hexagonal K₅AgTe₃ (space group P6̄2m); r²SCAN; formation energy -0.95 eV atom⁻¹
orthorhombic ordered Hf₀.₂₅Ti₀.₇₅Si₂ (space group Amm2); r²SCAN; formation energy -0.54 eV atom⁻¹
tetragonal NbMnN (space group I4̄m2); GGA-PBE; formation energy -0.52 eV atom⁻¹
tetragonal CuIn₂SbS₂ (space group I4̄m2); GGA-PBEsol; formation energy -0.28 eV atom⁻¹
rhombohedral Fe₆AuSn₄ (space group R3̄m); GGA-PBEsol; formation energy 0.11 eV atom⁻¹
rhombohedral RbLiTa₂O₆ (space group R32); vdW-DF-cx (remark: doubtful: it includes the strain energy of another functional's geometry); formation energy -2.72 eV atom⁻¹
monoclinic Ge₃C (space group P2₁/m); PET-OMAD-S (machine-learned potential); formation energy 0.79 eV atom⁻¹
tetragonal NaCsTe (space group P4/nmm); PBE+SOC; formation energy -0.73 eV atom⁻¹